Simulation summary

MgHgZnTe$_3$ (P3m1), (11-20) surface, t$_{film}$ = 9.0 Å by PBE+D3 → ionisation energy 5.3 eV
In3PAs2 (P3m1), (11-20) surface, 8.5 Å film by DFT-PBEsol → ionisation energy 5.0 eV